Calculated properties

PET-MAD, by classical dynamics run on NaLiBa2F6 (P21/c), element: Li, temperature: 600, vacancies: 2 (remark: an upper limit) finished: log10 of Li's tracer diffusion coefficient (or its upper limit) at 600 K with 2% of its sites empty, in dynamics under a universal potential = -7.49 cm²/s, log10 of Li's ionic conductivity (or its upper limit) at 600 K with 2% of its sites empty, in dynamics under a universal potential = -3.17 S/cm
PET-MAD, by classical dynamics run on antifluorite Li₂O, element: Li, temperature: 600, vacancies: 2 finished: log10 of Li's tracer diffusion coefficient (or its upper limit) at 600 K with 2% of its sites empty, in dynamics under a universal potential = -6.56 cm²/s, log10 of Li's ionic conductivity (or its upper limit) at 600 K with 2% of its sites empty, in dynamics under a universal potential = -1.08 S/cm, activation energy of Li's diffusion with 2% of its sites empty, in dynamics under a universal potential = 0.27 eV